Calculated properties

ordered Hg0.75Cd0.25S (space group #121), H_{i} center by r²SCAN+rVV10 with HSE06 band edges -> transition level ε(+/0) measured from the VBM 0.82 eV, transition level ε(+/0) measured down from the CBM 0.00 eV
Cu2ZnSnSe4 (space group #121), (001) facet, terminated by half a plane of Cu over 2 Se by r²SCAN -> directionally averaged tensile surface stress 0.1 N/m
CaZn2P2 (space group #164), (0001) facet, terminated by Zn over P, from the bulk band edges by r²SCAN -> EA 3.44 eV
monoclinic Ga2O3, In_{Ga}-N_{O} associate by PBE0 -> transition level ε(+/0) measured from the VBM 2.00 eV, transition level ε(0/-) measured from the VBM 2.80 eV